[TASK] O_i near the a-Al2O3/1L-MoS2 interface, d = 5.5 Å from interface 1 into a-Al2O3, first shell: 2 Al / 1 O (charge +1), 3 Al (charge -2) (remark: one site in one model; a metastable level in HSE06; the glass itself may hold the carrier; its depth differs with its charge; the same calculation in HSE06 missed its lab check): transition level above valence band of monolayer MoS2 (0/-1) = 0.56 eV